Within ωB97M-V//ωB97X-D3(BJ), the exchange reaction WH3Cl3(g) + SiH4(g) → WH4Cl2(g) + SiH3Cl(g) is found to have a quantum tunnelling correction factor at 100 °C from the Eckart model for the highest transition state of 1, a quantum tunnelling correction factor at 200 °C from the Eckart model for the highest transition state of 1, a quantum tunnelling correction factor at 300 °C from the Eckart model for the highest transition state of 1 and a quantum tunnelling correction factor at 400 °C from the Eckart model for the highest transition state of 1.

gas-phase [Co(tmeda)Cl2] + OH ⟶ [Co(CH3N(CH2)CH2CH2N(CH3)CH3)Cl2] + H2O (tmeda: tetramethylethylenediamine) was studied in ωB97M-V//ωB97X-D3(BJ) (remark: spin-contaminated), where its quantum tunnelling correction factor at 100 °C from the Eckart model for the highest transition state equals 1, its quantum tunnelling correction factor at 200 °C from the Eckart model for the highest transition state equals 1, its quantum tunnelling correction factor at 300 °C from the Eckart model for the highest transition state equals 1 and its quantum tunnelling correction factor at 400 °C from the Eckart model for the highest transition state equals 1.